{"formula": "Σ29 (423)[11-2] symmetric tilt grain boundary in fcc Al", "xc": "PBEsol + Landauer transport", "remark": "the same calculation in r2SCAN missed its lab check", "AR [fΩ m²]": 0.363, "1 − T̄ (T̄ = mean electron transmission probability) [%]": 34.9, "ballistic Landauer conductance per unit area [×10¹⁵ S/m²]": 0.9603}
{"formula": "asymmetric 90° grain boundary (-2 -2 1)/(1 2 -2) in C49 ZrSi2", "xc": "PBEsol + Landauer transport", "remark": "the same calculation in r2SCAN missed its lab check on pure metals' clean boundaries; nearly the same lattice carries on across it, as at a twin", "AR [fΩ m²]": 2.88, "electron reflection coefficient R (mean), (2̄ 2̄ 1) side incidence [%]": 47.5, "electron reflection coefficient R (mean), (1 2 2̄) side incidence [%]": 52.7, "ballistic Landauer conductance per unit area [×10¹⁵ S/m²]": 0.1740}
{"formula": "interface of fcc Cu(111) with overlying CsCl-type NiAl(110)", "case": "layers listed bottom to top, 16:8 commensurate supercell, up to 2.6% strain, close-packed directions misaligned by 10° between successive crystals", "xc": "PBEsol + Landauer transport", "remark": "the same calculation in r2SCAN missed its lab check on sharp joins of pure metals; an idealized interface", "AR [fΩ m²]": 0.397, "mean electron reflectance for upward incidence from the lower Cu [%]": 32.0, "⟨R⟩ from the top NiAl side [%]": 28.0, "ballistic Landauer conductance per unit area [×10¹⁵ S/m²]": 0.7559}
{"formula": "Σ17 (334)[1-10] symmetric tilt grain boundary in CsCl-type NiAl", "xc": "LAK + Landauer transport", "remark": "the same calculation in r2SCAN missed its lab check on pure metals' clean boundaries", "AR [fΩ m²]": 0.630, "1 − T̄ (T̄ = mean electron transmission probability) [%]": 40.3, "ballistic Landauer conductance per unit area [×10¹⁵ S/m²]": 0.6397}
{"formula": "the (10-11) twin boundary in WC-type TaN", "xc": "PBEsol + Landauer transport", "remark": "the same calculation in r2SCAN missed its lab check on pure metals' clean boundaries; sensitive to the cell, as the crystal has few channels", "AR [fΩ m²]": 35.2, "1 − T̄ (T̄ = mean electron transmission probability) [%]": 58.7, "ballistic Landauer conductance per unit area [×10¹⁵ S/m²]": 0.01669}
{"formula": "hcp Ru (112̄9)[11̄00] symmetric tilt boundary", "xc": "r2SCAN + Landauer transport", "remark": "this method missed its lab check; may not be converged", "AR [fΩ m²]": 0.696, "1 − T̄ (T̄ = mean electron transmission probability) [%]": 54.9, "ballistic Landauer conductance per unit area [×10¹⁵ S/m²]": 0.7887}
{"formula": "the Σ3 (55-1)/(117)[1-10] asymmetric tilt grain boundary in fcc Au", "xc": "LAK + Landauer transport", "remark": "the same calculation in r2SCAN missed its lab check", "AR [fΩ m²]": 0.162, "electron reflection coefficient R (mean), (551̄) side incidence [%]": 13.8, "electron reflection coefficient R (mean), (117) side incidence [%]": 11.3, "ballistic Landauer conductance per unit area [×10¹⁵ S/m²]": 0.7767}
{"formula": "Σ7 (111) twist grain boundary in fcc Cu", "xc": "PBEsol + Landauer transport", "remark": "the same calculation in r2SCAN missed its lab check", "AR [fΩ m²]": 0.105, "1 − T̄ (T̄ = mean electron transmission probability) [%]": 10.5, "ballistic Landauer conductance per unit area [×10¹⁵ S/m²]": 0.9978}
{"formula": "Al-terminated θ-CuAl2(110) / CsCl-type IrAl(110) junction", "case": "layers listed bottom to top, 5:8 commensurate supercell, up to 0.1% strain, close-packed directions misaligned by 22° between successive crystals", "xc": "r2SCAN + Landauer transport", "remark": "this method missed its lab check on sharp joins of pure metals; an idealized interface; may not be converged; a lower structure may exist", "AR [fΩ m²]": 5.27, "average electron reflection probability R from the lower CuAl₂ side [%]": 85.1, "⟨R⟩ from the top IrAl side [%]": 56.0, "ballistic Landauer conductance per unit area [×10¹⁵ S/m²]": 0.1337}
{"formula": "fcc Ir(111)/TiN(111)/fcc Ir(111) junction with 3 atomic layers of N-terminated rock-salt TiN", "case": "bottom-to-top order, 16:13:16 commensurate interface supercell (surface cells per layer), max. strain 0.5%, layer-to-layer twist of close-packed rows 14°, then 14°, top and bottom electrodes aligned", "xc": "LAK + Landauer transport", "remark": "the same calculation in r2SCAN missed its lab check on sharp joins of pure metals; an idealized interface", "AR [fΩ m²]": 3.28, "1 − T̄ (T̄ = mean electron transmission probability) [%]": 85.8, "ballistic Landauer conductance per unit area [×10¹⁵ S/m²]": 0.2618}
{"formula": "fcc Cu(111) / 1 atomic plane of bcc Mo(110) / fcc Cu(111) junction", "case": "bottom-to-top order, 10:8:10 commensurate interface supercell (surface cells per layer), max. strain 1.1%, layer-to-layer twist of close-packed rows 6°, then 6°, top and bottom electrodes aligned", "xc": "LAK + Landauer transport", "remark": "the same calculation in r2SCAN missed its lab check on sharp joins of pure metals; an idealized interface", "AR [fΩ m²]": 0.561, "1 − T̄ (T̄ = mean electron transmission probability) [%]": 38.4, "ballistic Landauer conductance per unit area [×10¹⁵ S/m²]": 0.6843}
{"formula": "fcc-Ir(111)/bcc-Mo(110) (7 ML)/fcc-Ir(111) junction", "case": "bottom-to-top order, 15:14:15 commensurate interface supercell (surface cells per layer), max. strain 1.4%, layer-to-layer twist of close-packed rows 11°, then 11°, top and bottom electrodes aligned", "xc": "PBEsol + Landauer transport", "remark": "the same calculation in r2SCAN missed its lab check on sharp joins of pure metals; an idealized interface", "AR [fΩ m²]": 1.65, "1 − T̄ (T̄ = mean electron transmission probability) [%]": 75.9, "ballistic Landauer conductance per unit area [×10¹⁵ S/m²]": 0.4607}
{"formula": "the (11-23) twin boundary in WC-type MoP", "xc": "PBEsol + Landauer transport", "remark": "the same calculation in r2SCAN missed its lab check on pure metals' clean boundaries", "AR [fΩ m²]": 1.58, "1 − T̄ (T̄ = mean electron transmission probability) [%]": 53.7, "ballistic Landauer conductance per unit area [×10¹⁵ S/m²]": 0.3404}
{"formula": "the Σ19 (331)[1-10] symmetric tilt grain boundary in bcc Ta", "xc": "PBEsol + spin-orbit coupling + Landauer transport", "remark": "the same calculation in r2SCAN missed its lab check; may depend on the cell's size", "AR [fΩ m²]": 0.768, "1 − T̄ (T̄ = mean electron transmission probability) [%]": 57.3, "ballistic Landauer conductance per unit area [×10¹⁵ S/m²]": 0.7463}
{"formula": "the hcp Ru(0001) / Si-terminated fluorite CoSi2(111) junction", "case": "listed from the bottom up, matched at 16:9 surface cells, strained by up to 2.1%, close-packed rows parallel", "xc": "PBEsol + Landauer transport", "remark": "the same calculation in r2SCAN missed its lab check on sharp joins of pure metals; an idealized interface", "AR [fΩ m²]": 1.47, "mean electron reflectance for upward incidence from the lower Ru [%]": 74.5, "⟨R⟩ from the top CoSi₂ side [%]": 49.9, "ballistic Landauer conductance per unit area [×10¹⁵ S/m²]": 0.4224}
{"formula": "the fcc Cu(001) / Si-terminated C11b MoSi2(001) junction", "case": "listed from the bottom up, matched at 8:5 surface cells, strained by up to 0.1%, each crystal's close-packed rows turned from the last one's by 18°", "xc": "PBEsol + Landauer transport", "remark": "the same calculation in r2SCAN missed its lab check on sharp joins of pure metals; an idealized interface; sensitive to the cell, as the crystal has few channels", "AR [fΩ m²]": 35.0, "mean electron reflectance for upward incidence from the lower Cu [%]": 97.7, "⟨R⟩ from the top MoSi₂ side [%]": 81.6, "ballistic Landauer conductance per unit area [×10¹⁵ S/m²]": 0.02564}